ClF3 adsorbed on α-cristobalite SiO2(101) with 4.9 Si-CH3 per nm², coverage 0.61 per nm², intact by r2SCAN+rVV10 (remark: not checked against measurements; at best metastable, as a reacted form is lower in r2SCAN+rVV10) => adsorption energy E_ads (negative = exothermic) -0.47 eV